Calculated properties

Ge7Se6Te [C2/m, monoclinic] / HSE06 / calculated smallest direct gap 0.264 eV
K4NiPtSe4 [Cm] / PBEsol / formation energy -0.8 eV/atom
K3AsP2 [C2/c, monoclinic] / HSE06 (remark: doubtful) / hole mass (harmonic mean over directions) 2.278 m_e
NiPt3Se4 [Fmmm, orthorhombic] / AM05 (remark: doubtful: it includes the strain energy of another functional's geometry) / formation energy 0.0 eV/atom